Simulation summary

HSE06 run on GaP [R-3m, #166] finished: calculated band gap Eg = 1.5 eV; vs experiment: GaP (phase not stated): band gap 2.26 eV (near room temperature)
PBEsol run on MoHfCN [P3m1, #156] finished: density of states within about 0.2 eV of the Fermi energy = 0.351 states/eV per atom, average Fermi velocity = 3.612 10⁵ m/s